{"compound": "ordered Hf0.2Ti0.8C", "space_group": "R-3m", "system": "Zr incorporated on the Hf sublattice (ZrHf), 1 out of 4", "method": "r²SCAN", "unit-cell parameter a [Å]": 3.114, "unit cell dimension c [Å]": 38.02, "average distance from the dopant site to its 6 nearest neighbors [Å]": 2.278, "ΔV_atom/V_atom [%]": 0.264}
{"compound": "ordered ZnS0.5Te0.5", "space_group": "Cm", "system": "neutral Zn vacancy (VZn) (site 5 of 6), 36-atom supercell, referenced to the pure elements", "method": "SevenNet-0+D3(BJ) (machine-learned potential)", "formation enthalpy [eV]": 2.33}
{"compound": "ZrMnSrN3(010)", "space_group": "P2_1/m", "system": "slab thickness = 9.9 Å", "method": "MACE-MPA-0 (machine-learned potential)", "surface energy γ [J m⁻²]": 1.25}
{"compound": "TaHfB4", "space_group": "P6/mmm", "system": "vanadium incorporated on the Hf sublattice, 1 out of 4", "method": "r²SCAN", "remark": "doubtful", "substitutional energy [eV]": 1.24}
{"compound": "NiAu2Sb6", "space_group": "P-31m", "method": "HSE", "near-Fermi-level density of states (DOS, window half-width ≈ 0.4 eV) [states/eV per atom]": 0.359}
{"compound": "Au2Y3La", "space_group": "P4/mmm", "method": "MACE-MPA-0 (machine-learned potential)", "compression modulus [GPa]": 52}
{"compound": "SrBaSi(110)", "space_group": "F-43m", "system": "slab thickness = 10.9 Å", "method": "r2SCAN+SOC", "electron affinity (EA) [eV]": 2.31}
{"compound": "TiPdIn", "space_group": "P63/mmc", "method": "r²SCAN", "average volume per atom [A^3/atom]": 17.2}
{"compound": "AlCuGe(110)", "space_group": "F-43m", "system": "slab thickness = 8.1 Å", "method": "HSE", "remark": "doubtful: it includes the strain energy of another functional's geometry", "surface energy γ [J m⁻²]": 0.91}
{"compound": "ZnTiMg", "space_group": "P4/nmm", "system": "In incorporated on the Mg sublattice (InMg), 1 out of 8", "method": "PET-OMat-S (machine-learned potential)", "substitutional energy [eV]": -0.01}
{"compound": "Cu2CaGe", "space_group": "P6_3/mmc", "system": "neutral B at an interstitial site (B(i)), 32-atom supercell, referenced to the pure elements", "method": "SCAN", "remark": "doubtful: it includes the strain energy of another functional's geometry", "formation enthalpy [eV]": 1.71}
{"compound": "TlCoCl3", "space_group": "P63/mmc", "system": "(10-10) surface, 17.6 Å film", "method": "HSE", "remark": "doubtful: this k-mesh is coarse for a metal", "IP [eV]": 7.10}
{"compound": "Pt2Sc3", "system": "film, in (10-10) orientation,, ~12 Å thick, outermost Pt replaced by Pd", "method": "HSE12s", "work function φ [eV]": 3.73}
{"compound": "Zn2CaCs2S4", "space_group": "C2/m", "method": "HSE", "G_VRH [GPa]": 18.03, "isotropic Young's modulus in the Voigt–Reuss–Hill (VRH) scheme [GPa]": 45.03, "Poisson's ratio (Hill)": 0.249, "isotropic aggregate V_P [km/s]": 3.740, "transverse wave speed c_T in a polycrystalline solid [km/s]": 2.162, "elastic-constant Debye temperature T_D [K]": 238.1}
{"compound": "Ni5Sc4Ca(110)", "space_group": "P4/mmm", "system": "slab thickness = 6.7 Å", "method": "DFT-LDA", "work function φ [eV]": 3.55}
{"compound": "ZnPt3Ti2(100)", "space_group": "C2/m", "system": "slab thickness = 8.2 Å", "method": "HSE12", "remark": "doubtful: it includes the strain energy of another functional's geometry", "surface energy γ [J m⁻²]": 1.94}
{"compound": "TiZrSe2Te2", "space_group": "P2/m", "system": "two-dimensional structure, 1 monolayer", "method": "DFT-LDA", "remark": "doubtful: it includes the strain energy of another functional's geometry", "ΔE_f [eV atom⁻¹]": -0.92}
{"compound": "PdNa2H4(100)", "space_group": "I4/mmm", "system": "slab thickness = 13.1 Å", "method": "HISS", "electron affinity (EA) [eV]": 3.12}
{"compound": "ZnInGeAs3", "space_group": "Cm", "system": "Bi substituting for Zn, 1 in 6", "method": "HSE", "remark": "doubtful: it includes the strain energy of another functional's geometry", "substitutional energy [eV]": 2.43}
{"compound": "Cu4Pt2Co", "space_group": "Immm", "method": "MACE-MPA-0 (machine-learned potential)", "compression modulus [GPa]": 168}
{"compound": "SnZr3Te8", "space_group": "P6_3mc", "method": "vdW-DF-cx", "near-Fermi-level density of states (DOS, window half-width ≈ 0.4 eV) [states/eV per atom]": 0.429}
{"compound": "VCa3N3", "space_group": "Cmcm", "system": "Cd incorporated on the vanadium sublattice (Cd(V)), 1 out of 4", "method": "GGA-PBEsol", "substitutional energy [eV]": 3.96}
{"compound": "GaPdY2(110)", "space_group": "P4/mmm", "system": "slab thickness = 12.4 Å", "method": "DFT-LDA", "remark": "doubtful: it includes the strain energy of another functional's geometry", "surface energy γ [J m⁻²]": 1.28}
{"compound": "InPd12Sb3", "space_group": "P4/mmm", "method": "r2SCAN+SOC", "near-Fermi-level density of states (DOS, window half-width ≈ 0.4 eV) [states/eV per atom]": 0.439}